cubic Si (No. 227), cleavage along the (210) plane, stepped cleavage, 6.66 × 10.18 Å surface cell, γ = 103° by r2SCAN+rVV10 on r2SCAN geometries (remark: not checked against measurements) → relaxed work of separation (both faces together, for the lowest structure found in r2SCAN) 3.52 J/m²
trigonal SiO2 (No. 152), cleavage along the (10-11) plane, α-quartz, corrugated cleavage surfaces interlocking by 0.76 Å, both O-terminated by HSE06 on r2SCAN geometries (remark: not checked against measurements; the slab may have begun to change phase, so it may depend on the thickness; the indices depend on the axes' setting, which may be turned 180° about c from the usual one) → relaxed work of separation (both faces together, in the 1×1 cell) 2.18 J/m²
hexagonal Co (No. 194), decohesion at a (0001) layer of zinc atoms substituting for cobalt, Zn coverage 4.78 atoms nm⁻² or 1 per 4 primitive 1×1 cells, no net cell charge, cleavage through a 1.98 Å interlayer gap by r2SCAN on rescaled PBEsol geometries (remark: not checked against measurements) → relaxed work of separation (both faces together) 3.83 J/m²
cubic Al (No. 225), decohesion at a (111) layer of magnesium atoms substituting for aluminum, Mg coverage 3.63 atoms nm⁻² or 1 per 4 primitive 1×1 cells, no net cell charge, cleavage through a 2.30 Å interlayer gap by RPBE on rescaled r2SCAN geometries (remark: not checked against measurements) → relaxed work of separation (both faces together) 1.355 J/m²
cubic NiAl (No. 221), cleavage along the (100) plane, interlayer spacing 1.43 Å at the cut, Ni termination on one face and Al on the other by RPBE on rescaled r2SCAN geometries (remark: not checked against measurements; may be of another magnetic state) → relaxed work of separation (both faces together, in the 1×1 cell) 4.26 J/m², rigid work of separation (both faces together, unrelaxed) 4.42 J/m², peak traction (in rigid separation, estimated at r2SCAN's peak opening) 24.2 GPa
cubic Cu (No. 225), decohesion at a (111) layer of rhenium atoms substituting for copper, Re coverage 4.52 atoms nm⁻² or 1 per 4 primitive 1×1 cells, no net cell charge, cleavage through a 2.06 Å interlayer gap by r2SCAN+rVV10 on r2SCAN geometries (remark: not checked against measurements) → relaxed work of separation (both faces together) 4.03 J/m²
cubic MgO (No. 225), cleavage along the (210) plane, cut between atomic planes 0.94 Å apart, with Mg and O outermost on both sides, reconstructed in a cell of 4.20 × 9.38 Å by r²SCAN (remark: not checked against measurements) → relaxed work of separation (both faces together, for the lowest structure found in r2SCAN) 3.25 J/m²
cubic RuAl (No. 221), cleavage along the (100) plane, interlayer spacing 1.49 Å at the cut, Ru termination on one face and Al on the other by PBEsol on rescaled r2SCAN geometries (remark: not checked against measurements; may be of another magnetic state) → relaxed work of separation (both faces together, in the 1×1 cell) 5.95 J/m², rigid work of separation (both faces together, unrelaxed) 6.36 J/m², peak traction (in rigid separation, estimated at r2SCAN's peak opening) 37.6 GPa
TiC (Fm-3m), cleavage on the (110) plane, with a stepped cut in a cell of 4.33 × 6.12 Å by PBEsol on rescaled r2SCAN geometries (remark: not checked against measurements) → relaxed work of separation (both faces together, for the lowest structure found in r2SCAN) 6.00 J/m²
hexagonal MoP (No. 187), cleavage along the (0001) plane, WC-type lattice, fracture surfaces ending in P and Mo respectively, their top layers 1.59 Å apart in the bulk by PBEsol on rescaled r2SCAN geometries (remark: not checked against measurements) → relaxed work of separation (both faces together, in the 1×1 cell) 6.29 J/m², rigid work of separation (both faces together, unrelaxed) 6.67 J/m², peak traction (in rigid separation, estimated at r2SCAN's peak opening) 49.7 GPa
LiF (Fm-3m), cleavage on the (110) plane, cut between atomic planes 1.41 Å apart, with Li and F outermost on both sides by r2SCAN+rVV10 on r2SCAN geometries (remark: not checked against measurements) → relaxed work of separation (both faces together, in the 1×1 cell) 2.14 J/m², rigid work of separation (both faces together, unrelaxed) 2.34 J/m², peak traction (in rigid separation, estimated at r2SCAN's peak opening) 16.0 GPa
tetragonal WSi2 (No. 139), cleavage along the (110) plane, C11b-type, cleavage between two mixed W–Si planes spaced 2.27 Å apart by r2SCAN+rVV10 on r2SCAN geometries (remark: not checked against measurements) → relaxed work of separation (both faces together, in the 1×1 cell) 5.47 J/m², rigid work of separation (both faces together, unrelaxed) 5.76 J/m², peak traction (in rigid separation, estimated at r2SCAN's peak opening) 40.2 GPa